- RbCrTiV2O8 (space group Cm): r²SCAN formation energy -2.71 eV/atom
- rhombohedral Hf₃ON₃Cl (space group R3̄m, #166): r²SCAN formation energy -2.24 eV/atom
- rhombohedral Ga₂In₆Sr₃BaGe₁₅ (space group R3, #146): r²SCAN formation energy -0.28 eV/atom
- monoclinic Ba₃P (space group C2/m, #12): r2SCAN+rVV10 formation energy -0.76 eV/atom
- rhombohedral LiOCN (space group R3m, #160): r²SCAN formation energy -1.07 eV/atom
- Ti3Pd2InO (space group Fd-3m): PBEsol formation energy -1.12 eV/atom
- orthorhombic FeTe (space group Cmme, #67): r²SCAN formation energy -0.13 eV/atom
- tetragonal Na₄TeO₅ (space group I4/m, #87): r²SCAN formation energy -1.63 eV/atom